Simulation summary

KNbS$_{2}$ (P6$_{3}$/mmc, hexagonal), missing K atom | r2SCAN with HSE06 band edges (remark: Its formation energy is below zero at every Fermi level, so either the crystal takes up this defect in bulk, or a competing phase that would limit it isn't listed) | transition level ε(0/−) measured from the VBM: 0.06 eV | transition level ε(0/−) measured down from the CBM: 1.23 eV
Cd$_{2}$HgSe$_{3}$ (Cc, monoclinic), missing Hg atom | hybrid DFT (HSE06) | transition level ε(2+/0) measured from the VBM: 0.45 eV | transition level ε(2+/0) measured down from the CBM: 0.49 eV | transition level ε(0/2−) measured from the VBM: 0.55 eV | transition level ε(0/2−) measured down from the CBM: 0.39 eV
K3Cd2SbO6 (C2/m), Li on Cd's site | r2SCAN with HSE06 band edges (remark: further charges may be stable) | transition level ε(0/−) measured from the VBM: 0.99 eV | transition level ε(0/−) measured down from the CBM: 2.33 eV
tetrabasic lead sulfate (O$_{8}$Pb$_{5}$S), Mn substitutional on Pb, Wyckoff 4e, x = 0.38, y = 0.06, z = 0.62 | r2SCAN with HSE06 band edges (remark: further charges may be stable) | transition level ε(2+/+) measured from the VBM: 0.80 eV | transition level ε(2+/+) measured down from the CBM: 2.65 eV
ordered Hf$_{0.5}$Zr$_{0.5}$O$_{2}$ (Pc, monoclinic), pair made of a W substitutional on Hf and a missing Zr atom, chemically ordered alloy | DFT (r2SCAN) (remark: some electrons of W_Hf–v_Zr(-7) may be the host's own; W_Hf–v_Zr(-7) may not be converged; a level of W_Hf–v_Zr may be missing) | transition level ε(4−/7−) measured from the VBM: 4.55 eV
Al$_{2}$MgO$_{4}$ spinel, Mg on the Al site | hybrid DFT (HSE06) (remark: further charges may be stable) | transition level ε(+/0) measured from the VBM: 0.55 eV | transition level ε(+/0) measured down from the CBM: 6.62 eV | transition level ε(0/−) measured from the VBM: 0.77 eV | transition level ε(0/−) measured down from the CBM: 6.41 eV
wurtzite BeO (P63mc), B on Be's site next to B on Be's site | hybrid DFT (HSE06) | transition level ε(2+/0) measured from the VBM: 6.07 eV | transition level ε(2+/0) measured down from the CBM: 3.51 eV | transition level ε(0/−) measured from the VBM: 7.50 eV | transition level ε(0/−) measured down from the CBM: 2.08 eV | transition level ε(−/2−) measured from the VBM: 7.78 eV | transition level ε(−/2−) measured down from the CBM: 1.79 eV
Ba$_{2}$InSbSe$_{5}$ (Cmc2$_{1}$, orthorhombic), H interstitial | hybrid DFT (HSE06) (remark: By its imaginary polar vibration the perfect crystal would distort at 0 K, and these numbers are for the undistorted form) | transition level ε(+/−) measured from the VBM: 1.11 eV | transition level ε(+/−) measured down from the CBM: 0.36 eV